DFT results

Formula  Symmetry  System  Functional  Result
HfSe₂  P2₁/c  -2% biaxial strain in the (100) plane  PBE  distance from Hf to its farthest first-shell neighbor 2.789 Å; (100) out-of-plane strain 1.339 %
Pb₂HfTiO₆  I4mm  -  HSEsol  calculated band-gap energy 3.36 eV